First-principles data

Calculations on a lone Mo ad-atom on W(110) with r2SCAN+rVV10 yield a shortest adatom–W bond length at the saddle point of the hop with the lowest activation energy of 2.38 Å, a vertical distance above the clean surface's outermost atom at the saddle of the minimum-barrier hop of 1.89 Å, a q_Bader at the saddle point of the easiest hop of -0.03 e and a magnitude of the Hirshfeld atomic spin population N↑ − N↓ of the adatom at the easiest hop's saddle point of 0.00 μB.